Simulation summary

Within r2SCAN+D3(BJ), stibnite Sb2S3 (+1.5% biaxial strain parallel to (100), zero out-of-plane strain) is found to have a computed bandgap energy of 1.48 eV. Experimentally, unstrained Sb2S3 (antimonite, Pnma) has a band gap of 1.7 eV.